First-principles data

Zn on In's site with added H near the interface of amorphous Al2O3 on bixbyite In2O3(001), 3.9 Å into the bixbyite In2O3 from interface 1; HISS (remark: one site in one model; a metastable level in HSE06; its depth differs with its charge; the same calculation in HSE06 missed its lab check); +1/0 thermodynamic transition level with respect to the VBM of bixbyite In2O3 0.64 eV